Simulation summary

Within r2SCAN+rVV10, the interface between Ir (111) and SrHfO3 (001) (orthorhombic perovskite structure) is found to have a spacing of 2.02 Å. Within r2SCAN+rVV10, the interface between Os (0001) and ZrO2 (110) (polar orthorhombic hafnia structure) is found to have a spacing of 2.08 Å. CuAu(101) on AlF3(11−20) (rhombohedral trifluoride structure) was studied in r2SCAN+rVV10, where its spacing equals 2.21 Å. Within r2SCAN+rVV10, the interface between Sc (0001) and Ru-terminated RuSi (111) (caesium chloride structure) is found to have a spacing of 1.58 Å. Within r2SCAN+rVV10, Ni(001) on Si2N2O(110) (sinoite structure) is found to have a spacing of 1.72 Å. Within r2SCAN+rVV10, the interface between Bi (0001) and CdF2 (110) (fluorite structure) is found to have a spacing of 2.47 Å. Within r2SCAN+rVV10, the interface between W (110) and KTaO3 (110) (cubic perovskite structure) is found to have a spacing of 1.48 Å. Within r2SCAN+rVV10, the interface between Re (0001) and Ti-terminated Ti2AlC (0001) (211 MAX structure) is found to have a spacing of 2.38 Å. Within r2SCAN+rVV10, RuAl(110) on KBr(110) (rock salt structure) is found to have a spacing of 2.74 Å. Within r2SCAN+rVV10, the interface between Cu (111) and CaTiO3 (100) (orthorhombic perovskite structure) is found to have a spacing of 1.87 Å. the interface between Zr (0001) and SrO (001) (rock salt structure) was studied in r2SCAN+rVV10, where its spacing equals 2.59 Å. the interface between W (110) and HfO2 (100) (polar orthorhombic hafnia structure) was studied in r2SCAN+rVV10, where its spacing equals 1.52 Å.